First-principles data

With HISS, we obtain for an O vacancy near the interface of amorphous HfO2 on monolayer WS2 (3.2 Å into the amorphous HfO2 from interface 1, total charge 0, reaction: among the atoms of the O vacancy + H2, a step that breaks Hf-H and forms Hf-H) (remark: one path at one site in one model; not checked against measurements) an energy of the final state relative to the neutral site alone and H2 in the gas of -1.73 eV.
Calculations on missing O atom near the interface of amorphous Y$_{2}$O$_{3}$ with amorphous SiO$_{2}$ (1.3 Å into the amorphous Y2O3 from interface 1, total charge 0, reaction: among the atoms of the O vacancy + H2, a step that breaks Y-O, Y-H, Y-O and Y-H and forms Y-H, Y-O, Y-H and Y-H) with r2SCAN+rVV10 (remark: one path at one site in one model; an end point may not be fully relaxed; the path dips below its end; not checked against measurements) yield an energy of the final state relative to the neutral site alone and H2 in the gas of -1.91 eV.